| compound | case | method | remark | log10 of the reactive sticking coefficient at 300 °C, neglecting site blocking by the layer |
|---|---|---|---|---|
| the reaction H2O* → OH* + H* on Ru(10-15) precovered with 1.8 (EtCp) per nm² | 1.69 nm² cell | harmonic transition-state theory on optB88-vdW//rev-vdW-DF2 | the same calculation in rev-vdW-DF2 missed its lab check on clean surfaces' barriers; any barrier to entering the layer is left out | -0.7 |
| CH₃CH₂OH* dissociation to CH₃CHOH* + H* on CH₂CHCH₂/Mo(110) with 2.7 CH₂CHCH₂ species/nm² | 1.12 nm² cell | harmonic transition-state theory on RPBE//rev-vdW-DF2 | any barrier to entering the layer is left out | -12.5 |